[TASK] N on O's site near the interface of amorphous Al2O3 on bixbyite In2O3(001), 2.5 Å into the bixbyite In2O3 from interface 1 (remark: one site in one model; shallow levels aren't counted; includes a wider rearrangement of the stack; a more oxidized form may be more stable): most stable charge state for EF at the bixbyite In2O3 VBM = 5 e